DFT-r2SCAN gives Sc4PtAgAu2 [R-3m] a maximum ρλ over the transport axes of 13.9 ×10⁻¹⁶ Ω m².
DFT-r2SCAN gives CoMn2Ti2S8 [C2/m] a maximum ρλ over the transport axes of 83.5 ×10⁻¹⁶ Ω m² and a current spin polarization of 100 %.